Calculated properties

Q: What does SCAN+rVV10 give for CrS₆Ta₂ (P3̄1m)?
A: The computed band gap is 0.00 eV.

Task: estimate the DFT-HSE06 result for AlGaS₂Te (Cm).
Answer: computed band gap 0.68 eV

Task: estimate the DFT-r2SCAN result for the (101) face of Ca₄InSb (P4/mmm) (slab thickness = 4.3 Å).
Answer: computed band gap 0.41 eV

Task: estimate the TASK result for ScGaNb2O8 (P-1).
Answer: computed band gap 4.32 eV

Q: What does DFT-HSE06 give for the (10-11) surface of ScCo6Ge4Si2 (P6/mmm) (11.2 Å film)?
A: The computed band gap is 0.00 eV.

Q: What does DFT-HSE06 give for the (100) surface of HfNb5C4 (C2/m) (13.2 Å film)?
A: The computed band gap is 0.00 eV.

Task: estimate the SG4 result for CaMgS₂ (Cmcm).
Answer: computed band gap 2.78 eV

Q: What does HISS give for the (10-10) surface of MgCdZnSe3 (P63mc) (10.8 Å film)?
A: The computed band gap is 2.88 eV.

Task: estimate the B1WC result for Al2SeSTe (Cc).
Answer: computed band gap 3.50 eV

Task: estimate the vdW-DF3-opt2 result for GaNaSi (P6₃/mmc).
Answer: computed band gap 0.25 eV

Q: What does PBEsol+DMFT give for the (001) surface of IrNiSi (P4/nmm) (11.9 Å film)?
A: The computed band gap is 0.00 eV.

Task: estimate the rVV10 result for an ultrathin sheet of Br₂CoO₃Sb₂ (P1̄) (1-layer slab) (remark: not the ground state).
Answer: computed band gap 0.93 eV

Q: What does N12-SX give for the (112̄0) face of ordered In₀.₂₅Al₀.₇₅As (P3m1) (slab thickness = 4.1 Å)?
A: The computed band gap is 2.69 eV.

Task: estimate the DFT-PBEsol result for V2MoNi (P4/mmm).
Answer: computed band gap 0.00 eV

Q: What does DFT (LDA) give for GaPtSc (Pnma)?
A: The computed band gap is 0.00 eV.

Task: estimate the DFT-HSE06 result for the (010) face of Ca₂Cl₃O₂ (C2/m) (slab thickness = 10.0 Å).
Answer: computed band gap 0.00 eV